Computed values

We ran r²SCAN on La$_5$Pt$_2$(100) [C2/c, monoclinic] and found that its surface energy is 0.82 J m-2.

When LaCu$_9$Ga$_2$ [I4$_1$/amd, tetragonal] is calculated with r²SCAN, the D$_{calc}$ is 8.36 g/cm3, the energy relative to competing phases is 35 meV/atom, the cohesion energy is 3.89 eV/atom and the N(E$_F$) is 0.46 per eV per atom.

When LiZn$_2$InS$_4$ [I$\bar{4}$2m, tetragonal] is calculated with HSE06+D3, the calculated energy gap is 3.37 eV.

We ran r2SCAN+rVV10 on ZnAlSbS [R3m] and found that its formation energy per atom is -0.53 eV/atom.